* Fe7Ni in Cmmm: MACE-MPA-0 (machine-learned potential) volume 11.9 Å³/atom
* IrMo2O6 in P-3m1: HSE06 (remark: not the ground state) second-order elastic constant C44 162.7 GPa, maximum spin magnetic moment on a single atom 1.428 μ_B
* MgP2Pb in I-42d: HSE06 volume 26.2 Å³/atom
* Al5Co4Mo in P4/mmm: MACE-MPA-0 (machine-learned potential) volume 12.3 Å³/atom
* VC in P-6m2: PBEsol+DMFT largest long-lived d-shell local moment in the paramagnetic state 0.282 μ_B, largest unscreened (instantaneous) d-shell local moment 1.749 μ_B, ratio of the quasiparticle effective mass to the band mass 1.272
* Pt2TaTe6 in C2/m, at the lattice parameters of Zr2TaTe6: r2SCAN+rVV10 near-Fermi-level density of states (DOS, window half-width ≈ 0.2 eV) 0.502 states/eV per atom
* BGaN2 in P-4m2: PBEsol static dielectric constant ε_0 10.6
* NaCo3O2F6 in P21/c: PBE+U magnetic moment per atom 0.00 μB per atom
* In4Pb3 in R-3m, on the lattice of In4Sn3: PBEsol near-Fermi-level density of states (DOS, window half-width ≈ 0.2 eV) 0.551 states/eV per atom
* AsW in I4_1md: LDA+SOC volume 15.7 Å³/atom
* BaSr2Hg4 in Immm, -1.5% biaxial strain in the (001) plane: PET-OMat-S (machine-learned potential) E_strain 1.829 meV/atom, mean in-plane stress σ_∥ (positive = tensile) -0.582 GPa
* CsFeIO6 in P312, at a pressure of 5 GPa: HSE06 maximum spin magnetic moment on a single atom 1.916 μ_B, median optical transition energy 9.156 eV
* ClLi4N in R-3m: PBEsol theoretical smallest direct gap 1.924 eV
* AlLaO5Si in C2/c: HSE06+BSE optical reflectivity at a wavelength of 589 nm 9.495 %, RI at 589 nm 1.891
* InSiTe3 in C2/m: PBE0 theoretical smallest direct gap 1.840 eV
* CsNpAgS3 in Cmcm, +2.4% biaxial strain in the (001) plane: r²SCAN magnetic moment per atom 0.50 μB per atom